Simulation summary

- L11 NiCu in R-3m, #166, (11-20) surface, 7.4 Å thin film: DFT (r2SCAN) (remark: doubtful: it includes the strain energy of another functional's geometry) surface energy 2.18 J/m2